DFT results

crystal  symmetry  system  functional  remark  DOS near E_F (about ±0.2 eV) [states/eV per atom]
MgLa3Zn4(10-10)  #166  4.4 Å film  HSE06 hybrid DFT  doubtful  0.843